Computed values

According to GGA-PBEsol, monoclinic Pd5Fe2 in C2/c, no. 15 has an aggregate compressional wave velocity VP of 4.993 km s⁻¹, an isotropic aggregate VS of 2.377 km s⁻¹ and an elastic-constant Debye temperature TD of 330.9 K.
At the GGA-PBEsol level, monoclinic Al3Zn3As2PS3 in Cm, no. 8 shows an aggregate compressional wave velocity VP of 5.828 km s⁻¹, an isotropic aggregate VS of 3.199 km s⁻¹ and an elastic-constant Debye temperature TD of 386.8 K.
According to GGA-PBEsol, monoclinic Al2Ga2Mn3 in C2/m, no. 12 has an aggregate compressional wave velocity VP of 5.946 km s⁻¹, an isotropic aggregate VS of 3.345 km s⁻¹ and an elastic-constant Debye temperature TD of 470.1 K.
According to r²SCAN, cubic In2BaO4 in Fd-3m, no. 227 has an aggregate compressional wave velocity VP of 4.933 km s⁻¹, an isotropic aggregate VS of 1.962 km s⁻¹ and an elastic-constant Debye temperature TD of 261.9 K.
At the GGA-PBEsol level, orthorhombic Ni7Pt3 in Pmm2, no. 25 shows an aggregate compressional wave velocity VP of 5.112 km s⁻¹, an isotropic aggregate VS of 2.567 km s⁻¹ and an elastic-constant Debye temperature TD of 374.9 K.
According to GGA-PBEsol, monoclinic Pd5V2 in C2/c, no. 15 has an aggregate compressional wave velocity VP of 5.252 km s⁻¹, an isotropic aggregate VS of 2.460 km s⁻¹ and an elastic-constant Debye temperature TD of 341.5 K.
At the GGA-PBEsol level, orthorhombic Si3GeC4 in Amm2, no. 38 shows an aggregate compressional wave velocity VP of 10.03 km s⁻¹, an isotropic aggregate VS of 6.032 km s⁻¹ and an elastic-constant Debye temperature TD of 887.6 K.
At the MACE-MPA-0 (machine-learned potential) level, cubic ZrAg3NaSe4 in P-43m, no. 215 shows an aggregate compressional wave velocity VP of 2.947 km s⁻¹, an isotropic aggregate VS of 1.380 km s⁻¹ and an elastic-constant Debye temperature TD of 151.2 K.